Calculated properties

Q: What does r2SCAN+rVV10 give for a bilayer of GaSe-type GaInS2 (S-Ga-In-S from the bottom) on GaSe in AbbA CbbC stacking (sites lettered from the bottom, anions in capitals, strained to a common lattice) (remark: not checked against measurements)?
A: The total energy relative to AbbA BaaB stacking is 1.32 meV per unit cell, the d_int (distance between the layers' facing atomic planes) is 3.199 Å, the ΔV (top vacuum − bottom vacuum) is -393.5 mV, the interlayer shear frequency ω_S in the rigid-layer model is 14.4 cm⁻¹, the interlayer breathing frequency ω_LB in the rigid-layer model is 24.8 cm⁻¹ and the interlayer electron transfer (bottom to top) is 0.52 ×10¹² cm⁻².

Task: estimate the HSE06 result for a Zr substitutional on Al in AlN (charge 0, spin 1/2, about Cs symmetry, nucleus: Al with 4 N at 1.87 to 1.92 Å, 3.01 Å from the atom with the most spin).
Answer: quadrupole coupling constant C_Q(²⁷Al) -2.64 MHz, η_EFG 0.45, Voronoi spin population of the atom 0.013 electrons, site-projected net spin of s character (PAW sphere) 0.003 electrons and atomic d spin population ρ_d (PAW sphere) 0.004 electrons